Calculated properties

Q: What does r2SCAN+rVV10 give for HfTiTe3 (P21/m)?
A: The abs(m_spin) on Ti (SOC) is 0.87 μB.

Q: What does r2SCAN+rVV10 give for rhombohedral KOsBr6 (R-3m, #166)?
A: The abs(m_spin) on Os (SOC) is 1.57 μB.